DFT results

When the (001) surface of Li2ThTe3 (C2/m) is calculated with r2SCAN+rVV10, the electron affinity χ from a semilocal functional is 3.10 eV and the VBM depth below vacuum (semi-local functional) is 4.75 eV.
We ran r2SCAN on Y₆Ir₂O (C2/m, #12) and found that its theoretical band gap is 0.0 eV.